trigonal HfSnS4 (space group P3m1, no. 156) | r2SCAN+D3(BJ) | directionally averaged hole effective mass (harmonic mean): 0.938 m_e
cubic perovskite calcium hafnate (space group Pm-3m, no. 221), under 9 GPa | DFT (LDA) (remark: doubtful) | directionally averaged hole effective mass (harmonic mean): 1.170 m_e
MgO (space group Fm-3m) | PBE+D3(BJ) | directionally averaged hole effective mass (harmonic mean): 0.870 m_e
trigonal Pb4Nb2O9 (space group P-3m1, no. 164) | DFT (r2SCAN) | directionally averaged hole effective mass (harmonic mean): 1.538 m_e
orthorhombic Ga3AlSb4 (space group Pmm2, no. 25), uniaxial ε_[010] = +1.5%, ε_⊥ = 0 | DFT-PBEsol (remark: doubtful: the gap is so narrow that the bands may be inverted) | directionally averaged hole effective mass (harmonic mean): 0.050 m_e
orthorhombic CaPbZr2O6 (space group Pmm2, no. 25) | DFT (r2SCAN) (remark: doubtful) | directionally averaged hole effective mass (harmonic mean): 2.514 m_e
α-TeO2 (space group P41212), -1.2% uniaxial strain along [110] | DFT-PBE | directionally averaged hole effective mass (harmonic mean): 2.312 m_e
cubic Sn3SiC4 (space group P-43m, no. 215), +1% biaxial strain parallel to (001), zero out-of-plane strain | DFT-PBEsol | directionally averaged hole effective mass (harmonic mean): 0.496 m_e | total energy per atom referenced to zero strain: 2.959 meV/atom | mean in-plane normal stress in the tension-positive convention: 3.374 GPa
trigonal WMoS3Se (space group P3m1, no. 156) | PBE+D3(BJ) | directionally averaged hole effective mass (harmonic mean): 0.813 m_e
cupric fluoride, 2D form, in-plane strain: -1.2%, biaxial | DFT-PBE | directionally averaged hole effective mass (harmonic mean): 1.942 m_e | max. atomic spin moment m_s: 0.709 μ_B | total energy per atom referenced to zero strain: 1.763 meV/atom | avg. in-plane σ_2D (tension > 0): -0.527 N/m
monoclinic NbBiO5 (space group Cc, no. 9) | optB88-vdW | directionally averaged hole effective mass (harmonic mean): 2.337 m_e
tetragonal lanthanum niobate (space group P-4m2, no. 115), lattice parameters set to LuNbO4 values | DFT (r2SCAN) | directionally averaged hole effective mass (harmonic mean): 1.109 m_e
monoclinic CdZn3S3Se (space group Cm, no. 8), +1.6% biaxial strain parallel to (001), zero out-of-plane strain | DFT (LDA) | directionally averaged hole effective mass (harmonic mean): 0.297 m_e | total energy per atom referenced to zero strain: 5.902 meV/atom | mean in-plane normal stress in the tension-positive convention: 2.769 GPa
trigonal Ga4TeSe3 (space group P3m1, no. 156), uniaxially strained by -1.5% along [1-100] | PBE+D3(BJ) | directionally averaged hole effective mass (harmonic mean): 0.207 m_e | total energy per atom referenced to zero strain: 1.536 meV/atom | uniaxial stress (tension positive): -1.199 GPa
CdZnCl2Br2 (space group Cm) | DFT (LDA) | directionally averaged hole effective mass (harmonic mean): 1.080 m_e
rhombohedral TiGeO4 (space group R-3m, no. 166) | SCAN (remark: doubtful) | directionally averaged hole effective mass (harmonic mean): 2.007 m_e
tetragonal VOCl3 (space group P42/mnm, no. 136), under 1.5 GPa | r2SCAN+rVV10 (remark: doubtful) | directionally averaged hole effective mass (harmonic mean): 1.207 m_e
trigonal CdZnSSe (space group P3m1, no. 156) | DFT-PBEsol | directionally averaged hole effective mass (harmonic mean): 0.294 m_e
rhombohedral potassium niobium oxide (space group R3m, no. 160) | DFT-PBE (remark: doubtful) | directionally averaged hole effective mass (harmonic mean): 1.749 m_e
Zr2TiGeO8 (space group Cm), +1% biaxial strain in the (100) plane | DFT-PBEsol (remark: doubtful) | directionally averaged hole effective mass (harmonic mean): 7.545 m_e
monoclinic MgCd2Se3 (space group P21, no. 4), uniaxially strained by -1% along [010] | mBJ | directionally averaged hole effective mass (harmonic mean): 0.563 m_e
rhombohedral CdZn4S4Se (space group R3m, no. 160), under biaxial strain of +1.5% in the (0001) plane | DFT-PBEsol | directionally averaged hole effective mass (harmonic mean): 0.322 m_e | total energy per atom referenced to zero strain: 3.514 meV/atom | mean in-plane normal stress in the tension-positive convention: 1.941 GPa
CuInC2O6 (space group R-3) | DFT-PBEsol (remark: doubtful: the gap is so narrow that the bands may be inverted) | directionally averaged hole effective mass (harmonic mean): 5.627 m_e
hexagonal lanthana (space group P-3m1, no. 164), under biaxial strain of +1.6% in the (0001) plane | TPSS | directionally averaged hole effective mass (harmonic mean): 1.808 m_e